Simulation summary

- ordered W0.2Mo0.8S2 (Cm), two-dimensional (2D) nanosheet, thickness 1 layer: HSE06+D3(BJ) (remark: doubtful) hole mass (harmonic mean over directions) 0.451 m_e
- Cr4InAlC2 (P-6m2), neutral Cr-on-In antisite, 32-atom cell, from the pure elements: rMS-RPBEl (remark: doubtful: it includes the strain energy of another functional's geometry) formation energy -1.06 eV